Computed values

crystal; symmetry; system; theory; remark; electron effective mass m* [m0]
CdGePb2O4; I4mm; -; r²SCAN; -; 1.66
Li2MnF6; P42/mnm; -; PBEsol; doubtful; 5.05
Rb3TaNb2O9; Cm; in the unit cell of K3TaNb2O9; PBEsol; -; 0.48
HfSi3O8; Fmm2; -; r²SCAN; -; 0.67